First-principles data

- Zr<sub>3</sub>SiO<sub>8</sub> (space group I-42m): a search for surface states (r²SCAN) (remark: may differ on a face or cut of like energy) calculated extent of unoccupied surface states into the band gap 0.10 eV, calculated band gap narrowing due to occupied surface states 0.25 eV, calculated energy range of the band gap covered by surface states 0.35 eV
- RbCuThTe<sub>3</sub> (space group Cmcm): DFT-HSE06 calculated E<sub>gap</sub> 1.69 eV
- Cs<sub>24</sub>Cr<sub>7</sub>VO<sub>28</sub> (space group P1): DFT-HSE06 (remark: the magnetic order is undecided) net magnetization 0.05 μB per atom
- La3Ru2Ge4 (space group C2/m): r²SCAN+rVV10 bulk elastic modulus 94 GPa
- Ti4NbO8 (space group Cm): r²SCAN+U+rVV10 V/N 11.5 Å³ per atom
- MgSnBi2 (space group I-42d), neutral Bi vacancy, Bi-rich: r²SCAN+rVV10 E<sub>form</sub> 1.47 eV
- Zn3Se2S (space group Cc), (101) surface: r²SCAN+rVV10 surface energy σ 0.60 J m-2
- cubic HfO<sub>2</sub>: QSGW calculated E<sub>gap</sub> 6.81 eV [measured: HfO2 (phase not stated): band gap = 5.8 eV (approximate value)]